First-principles data

formula  case  functional  remark  post-impact energy change, relaxed slab holding the Ar plus departed species at rest, referenced to the pristine slab plus free projectile [eV]
Si(111) with a monolayer of H in on-top sites (one per top-layer Si)  one impact of a neutral 25 eV Ar atom, incident along the normal, on a line that passes 1.72 Å from H 1.5 Å above the top and 1.72 Å from Si at the top, slab at 0 K  PBEsol on r2SCAN geometries  not checked against measurements; a longer run might end differently; one trajectory, not a mean  5.91